Simulation summary

Compound & Symmetry & Case & Theory & Remark & Effective mass of electrons [m0] & observed \\
\hline
α-quartz SiO$_{2}$ & - & biaxially strained by -1.2% in the (0001) plane & PBEsol+D3(BJ) & - & 0.73 & SiO2 (amorphous): electron mass = 0.5 m_e (film, tunnelling effective mass, thermally grown thin oxide, Fowler-Nordheim tunnelling) \\
ordered ZnS$_{0.5}$Se$_{0.5}$ & P3m1, trigonal & - & LAK & - & 0.19 & - \\
alpha-BaSnP$_{2}$O$_{8}$ & - & - & vdW-DF-C09 & - & 0.68 & - \\
K$_{2}$NaGaAs$_{2}$ & Ibam, orthorhombic & biaxially strained by -2% in the (001) plane & SCAN & - & 0.16 & - \\
BaCaMgTeO$_{6}$ & F$\bar{4}$3m, cubic & - & r²SCAN & - & 0.39 & - \\
ScAl3O6 & Cm & +2.4% biaxial strain in the (100) plane & r²SCAN & doubtful & 1.45 & - \\
SnS$_{2}$ & Fd$\bar{3}$m, cubic & under uniaxial strain of -1.6% in the [111] direction & GGA-PBE & - & 0.40 & - \\
Li$_{2}$NbBiO$_{6}$ & R3, rhombohedral & - & PW91 & - & 0.68 & - \\